At the hybrid DFT (HSE06) level, monoclinic O$_9$S$_2$Zn$_3$ (P2$_1$/m, No. 11) shows a computed minimum direct band gap of 5.62 eV.

At the phonons alone in PBEsol, at 300 K level, monoclinic BeSe$_5$Y$_6$ (C2/m, No. 12) shows an electronic mean free path ℓ at T = 300 K of 7.3 nm.

At the DFT (r2SCAN) level, the (310) surface of ZnZr8N4 (I4/m) shows a work function Φ of 3.57 eV.

At the DFT (r2SCAN) level, tetragonal Fe$_5$Ni$_2$ (I4/mmm, No. 139) shows a density of 8.21 g cm⁻³, an E$_{hull}$ (compound itself excluded from the hull) of 46 meV/atom, a cohesive energy of 4.69 eV per atom and a total density of states (TDOS) at E$_F$ of 0.83 per eV per atom.

According to isotropic Eliashberg theory in r2SCAN, orthorhombic Ga$_3$Li$_2$Ni$_7$ (Fmmm, No. 69) has a superconducting transition temperature from isotropic Eliashberg theory of 0.0 K.

At the DFT (r2SCAN) level, orthorhombic Hf$_2$N$_4$Zr (Cmcm, No. 63) shows a density of 9.99 g cm⁻³, an E$_{hull}$ (compound itself excluded from the hull) of 0 meV/atom and a cohesive energy of 7.22 eV per atom.

At the LDA against the same mixture relaxed again level, tetragonal CoHf$_2$N$_2$ (I4/mmm, No. 139) (compare: mixture) shows a LDA energy relative to the mixture of competing phases of -24 meV/atom.

According to r2SCAN, from the Fermi surface, Heusler AgAuZn$_2$ has a mean plasma frequency of 9.28 eV.

At the DFT (r2SCAN) level, the (001) surface of Ba2CaWO6 (I4/m) shows a surface formation energy of 1.08 J m⁻².

At the r2SCAN+U level, triclinic FeLi$_3$O$_{12}$V$_4$ (P1, No. 1) shows an incompressibility of 61 GPa.

At the DFT (r2SCAN) level, rhombohedral N$_6$Y$_8$Zr (R$\bar{3}$, No. 148) shows a density of 5.48 g cm⁻³, an E$_{hull}$ (compound itself excluded from the hull) of 59 meV/atom, a cohesive energy of 6.01 eV per atom and a total density of states (TDOS) at E$_F$ of 0.32 per eV per atom.

According to a calculation of effective masses (r2SCAN on HSE06's structure, without spin-orbit coupling), YAlCO (P63mc) has an energy separation between the CBM and the opposite-spin conduction band edge of 0.00 eV, a CB to CB+1 separation ΔE at the CBM k-point of 0.37 eV, a minimum splitting between the top two valence bands near the VBM of 0.00 eV, a smallest principal effective mass of holes of 0.72 mₑ, a hole effective mass in the heaviest direction of 3.37 mₑ and an abs(E$_v$↑ − E$_v$↓) of 0.00 eV.

At the r2SCAN+rVV10 level, monoclinic GeNbTe$_6$ (Pm, No. 6) shows a width of the hyperbolic energy window of 0.00 eV, a CIE 1976 a,b chroma of 0.0, a lightness index L* of 74, a color coordinate a* of 0.00, a b* value of 0.0 and a lowest of the three principal plasma energies of 1.19 eV.

At the phonons at Γ and the response to a field (r2SCAN) level, tetragonal BaO$_7$U$_2$ (I4$_1$/amd, No. 141) shows a static dielectric constant used in AMSET of 17.6 and an effective PO phonon energy ħω_PO of 39 meV.

At the DFT (r2SCAN) level, orthorhombic Hf$_2$SbSc (Cmcm, No. 63) shows a ΔH$_f$ of -0.60 eV per atom.

According to DFT (r2SCAN), cubic Ba$_2$O$_6$WZn (Fm$\bar{3}$m, No. 225) has a LTC in the direction of easiest heat flow at 300 K from the phonon Boltzmann equation at the r2SCAN level of 4.53 W/m-K.